DFT results

With MACE-MPA-0 (machine-learned potential), we obtain for a neutral S vacancy (site 2 of 3) in Zn4S3Se (P3m1) (32-atom cell, from the pure elements) a formation enthalpy of 3.83 eV. Calculations on the (11-20) facet of gold aluminum telluride (AuAlTe2) (No. 156) (4.4-Å-thick slab) with DFT-PBEsol yield a computed minimum vertical band gap of 2.060 eV. With DFT-PBE, we obtain for the (100) facet of palladium nickel germanide (PdNiGe2) (No. 31) (7.1-Å-thick slab) a mean nearest-neighbour (NN) spacing of 2.395 Å, a height difference between the highest and lowest nuclei in the film of 5.259 Å and a shortest interatomic contact of 2.317 Å. With DFT (LDA), we obtain for a neutral Se-on-Hg antisite in magnesium mercury selenide (MgHgSe2) (No. 156) (vs. pure elements, 36 atoms/cell) a formation enthalpy of 1.83 eV. Calculations on rock-salt niobium carbide(001) surface (17.9-Å-thick slab) with DFT-PBE yield a workfunction of 3.67 eV. Experiment gives NbC (Fm-3m) a work function of 4.02 eV (298 K). With DFT-PBEsol, we obtain for monoclinic cobalt monogermanide(010) surface (9.3-Å-thick slab) a workfunction of 4.91 eV. With hybrid DFT (HSE06), we obtain for the (11-20) surface of Ga2AlAs3 (P3m1) (4.0 Å film) a computed minimum vertical band gap of 2.510 eV. With DFT (r2SCAN), we obtain for D019 MgCd3(0001) surface (No. 194) (10.1-Å-thick slab) (remark: doubtful: it includes the strain energy of another functional's geometry) a surface energy γ of 0.49 J m-2. With PBE+D3(BJ), we obtain for LaBiO2I2 (P4mm) a computed band gap of 1.65 eV. With PET-OMat-S (machine-learned potential), we obtain for a neutral Se-on-Pb antisite (site 1 of 3) in Pb5Se4Te (No. 12) (vs. pure elements, 30 atoms/cell) a formation enthalpy of 1.85 eV. Calculations on Ni substituting for Ti (site 1 of 3) in Ba2SrTi3O9 (P4mm) (1 in 6) with DFT-PBEsol yield a unit-cell parameter a of 3.927 Å, a unit-cell parameter c of 11.75 Å, an average distance from the impurity site to the 6 nearest atoms of 1.924 Å and a volumetric strain based on volume per atom of -2.358 %. With DFT (LDA), we obtain for a Ga dopant on a Hg site in magnesium mercury sulfide (MgHgS2) (No. 160) (+1.5% (0001) biaxial strain ({111} of the parent cubic lattice), 1 out of 7 replaced) a computed largest spacing between adjacent energy levels near the Fermi level of 0.554 eV and a computed energy separation between the highest filled and lowest empty states of 0.000 eV.